Simulation summary

h-BN (space group P63/mmc), Mn on B's site
functional: r2SCAN+rVV10
local moment on the Mn atom (charge -1, in its PAW sphere): 4.04 μB
local moment on the Mn atom (charge -2, in its PAW sphere): 3.69 μB

3C-SiC (space group F-43m), Br on C's site
functional: r2SCAN with HSE06 band edges
remark: an unsure finite-size correction
transition level above valence band (+3/+2): 1.42 eV
transition level below conduction band (+3/+2): 0.81 eV

monoclinic HfO2 (space group P21/c), Cu on Hf's site, charge -2, spin 1/2, about C1 symmetry, nucleus: O with 1 Cu at 1.93 Å and 2 Hf at 2.01 to 2.08 Å, 1.93 Å from the atom with the most spin
functional: DFT-HSE06
isotropic ¹⁷O hyperfine coupling a: -46.5 MHz
axial ¹⁷O hyperfine coupling b (A∥ = a + 2b): -11.7 MHz
quadrupole coupling eQVzz/h of ¹⁷O: -2.16 MHz
field-gradient asymmetry η: 0.43
net spin on the atom (in its Voronoi cell): 0.066 electrons
net s spin on the atom (in its PAW sphere): 0.006 electrons

ε-Ti₂N (space group P4₂/mnm), geometry optimized at the r²SCAN level
functional: LAK
mean Fermi velocity: 4.20 ×10⁵ m/s

(CH₃)₃CNH₂ on the mixed nitrogen/titanium-terminated TiN (100) surface
functional: rev-vdW-DF2
shortest bond from adsorbate N to surface Ti: 2.33 Å
longest C-C bond length within the adsorbate: 1.54 Å
C-N bond length within the adsorbate: 1.50 Å

amorphous In-Ga oxide (In:Ga = 1:5), Ga atom (bonded to 4 O at 1.83 to 1.88 Å) (the lower in coupling of 2 such), defect-free, quenched sample 1
functional: r2SCAN with semicore states
remark: such values missed their lab check; a learned potential made the glass; the sign means little, as η is near 1
quadrupole coupling C_Q of ⁷¹Ga: 7.7 MHz

gaseous HfCl(NMe2)3, name: chlorotris(dimethylamido)hafnium
functional: ωB97X-D3(BJ)
zero-point energy: 6.723 eV

TMS-capped α-cristobalite SiO₂(101) (2.4 OTMS/nm², 2.4 OH/nm²), etch step (*O)Si(CH3)3 + HCl(g) → (*O)SiCl(CH3)2 + CH4(g) (HCl replacing CH3), cell area 1.63 nm²
functional: transition-state theory on ωB97M-V//r2SCAN+rVV10 with a CCSD(T) cluster correction
remark: r2SCAN+rVV10 missed its lab check on barriers
log10 of the rate of crossing the barrier in s⁻¹ (from the gas at 1 Torr, per free site, 25 °C): -25.0
log10 of the rate of crossing the barrier in s⁻¹ (from the gas at 1 Torr, per free site, 250 °C): -13.3
log10 of the rate of crossing the barrier in s⁻¹ (from the gas at 1 Torr, per free site, 600 °C): -7.0
log10 of the rate constant of crossing the barrier in s⁻¹ (from the adsorbed state, 25 °C): -22.2
log10 of the rate constant of crossing the barrier in s⁻¹ (from the adsorbed state, 250 °C): -7.5
log10 of the rate constant of crossing the barrier in s⁻¹ (from the adsorbed state, 600 °C): 0.3